Calculations on AsSc4Te3 (I4/mmm) with DFT (r2SCAN) yield a density of states within about 0.2 eV of the Fermi level of 0.507 states/eV per atom.
With DFT (r2SCAN), we obtain for Ir substituting for Al (11-fold site) in Pt2Al3 (P-3m1) (1 in 27) a lattice constant a of 4.202 Å, a lattice constant c of 5.222 Å, a mean distance from the doped site to its 11 nearest neighbours of 2.794 Å and a change in volume per atom of 0.194 %.
With rev-vdW-DF2, we obtain for the (100) surface of ZrPd2Zn2 (P4/mbm) (11.0 Å film) a calculated band gap of 0.00 eV.
With PET-OMAD-S (machine-learned potential), we obtain for Ag4Hf2S4SeTe (Cm) a transverse speed of sound in a polycrystal of 1.552 km/s and an elastic Debye temperature of 181.1 K.
Calculations on Fe substituting for Cr in CrMnAl (I4mm) (1 in 9) with DFT (r2SCAN) yield a density of states within about 0.4 eV of the Fermi level of 0.645 states/eV per atom.
Calculations on LaO2TeY (I4mm) with TASK yield a mean electron mass of 8.75 electron masses.
With HSE12s, we obtain for As4In2Sr3 (C2/m) a calculated band gap of 0.76 eV.
With MS1, we obtain for the neutral point defect Pt_As in AsLaPt (P6_3/mmc) (36-atom cell, from the pure elements) (remark: doubtful: it includes the strain energy of another functional's geometry) a defect formation energy of 1.23 eV.
With DFT (r2SCAN), we obtain for the (1 1 0) facet of Au5Bi4Cu (I4) (18.2 Å film) a density of states within about 0.2 eV of the Fermi level of 0.432 states/eV per atom.
Calculations on the (0 1 0) facet of PSbSnZn (Cc) (4.2 Å film) with hybrid DFT (HSE06) yield an ionization potential of 5.36 eV.
Calculations on Si substituting for Mo in MoAs2 (C2/m) (1 in 12) with MS0 yield a density of states within about 0.4 eV of the Fermi level of 0.398 states/eV per atom.
With DFT (r2SCAN), we obtain for MgMnO6Te (P312) (remark: not the ground state) a lattice constant a of 4.965 Å and a lattice constant c of 4.535 Å.
Calculations on the neutral point defect V_F (site 1 of 3) in CrF6GaIn (C2) (27-atom cell) with DFT (PBEsol) yield a net spin moment of the cell of 11 μB and a largest spin moment on one atom of 3.208 μB.
With hybrid DFT (HSE06), we obtain for the (0 1 0) facet of InZn3 (Cmcm) (12.6 Å film) (remark: doubtful: it includes the strain energy of another functional's geometry) a surface energy of 0.39 J/m².
With rVV10, we obtain for Hf2Se4Te2Ti (Cm) a bulk modulus of 32 GPa.
Calculations on the (11-20) facet of AuLa2Si2Zn (P-6m2) (4.3 Å film) with DFT (r2SCAN) yield a surface energy of 1.24 J/m².